Gd4CN2Se in P21/m, #11
functional: r²SCAN
mass per unit volume: 8.63 g/cm³
atomization energy per atom: 5.97 eV atom⁻¹
density of states at the Fermi energy: 0.067 per eV per atom

Cs2Tl2Al3F13 in P4mm, #99
functional: r²SCAN
mass per unit volume: 5.43 g/cm³
energy relative to the most stable decomposition products: 41 meV atom⁻¹
atomization energy per atom: 4.71 eV atom⁻¹

Na2PdH4 in I4/mmm
functional: r²SCAN
mass per unit volume: 2.87 g/cm³
energy relative to the most stable decomposition products: -20 meV atom⁻¹
atomization energy per atom: 2.54 eV atom⁻¹

Ni7Cu in P4/mmm, #123
functional: r²SCAN
mass per unit volume: 9.28 g/cm³
energy relative to the most stable decomposition products: 25 meV atom⁻¹
atomization energy per atom: 4.53 eV atom⁻¹
density of states at the Fermi energy: 0.94 per eV per atom

alpha-CuGaO2
functional: r²SCAN
mass per unit volume: 6.30 g/cm³
energy relative to the most stable decomposition products: -12 meV atom⁻¹
atomization energy per atom: 4.61 eV atom⁻¹
experimental value: density = 6.034 g/cm³ (X-ray)

HgPb5 in P-62m, #189
functional: r²SCAN
mass per unit volume: 11.37 g/cm³
energy relative to the most stable decomposition products: 26 meV atom⁻¹
atomization energy per atom: 2.40 eV atom⁻¹
density of states at the Fermi energy: 0.57 per eV per atom

SbCl2F3 in Cm
functional: r2SCAN+D4
mass per unit volume: 3.24 g/cm³
energy relative to the most stable decomposition products: 17 meV atom⁻¹

ordered Sr0.5Ca0.5O3 in Pm-3, #200
functional: PBE
mass per unit volume: 3.65 g/cm³
energy relative to the most stable decomposition products: 57 meV atom⁻¹
atomization energy per atom: 4.17 eV atom⁻¹
density of states at the Fermi energy: 0.32 per eV per atom

LiVF3 in R-3m, #166
functional: r²SCAN
mass per unit volume: 4.03 g/cm³
energy relative to the most stable decomposition products: 517 meV atom⁻¹
atomization energy per atom: 4.35 eV atom⁻¹

CoF2 in P-31m, #162
functional: r2SCAN+U
mass per unit volume: 4.69 g/cm³
energy relative to the most stable decomposition products: 31 meV atom⁻¹
experimental value: CoF2 (tetragonal, P42/mnm): density = 4.46 g/cm³

VI2 in Pnma, #62
functional: PBE+D3
mass per unit volume: 5.69 g/cm³
experimental value: VI2 (hexagonal, P-3m1): density = 5000 kg/m³

Li4CdWN4 in I-42m, #121
functional: r2SCAN+rVV10
mass per unit volume: 5.77 g/cm³
atomization energy per atom: 4.14 eV atom⁻¹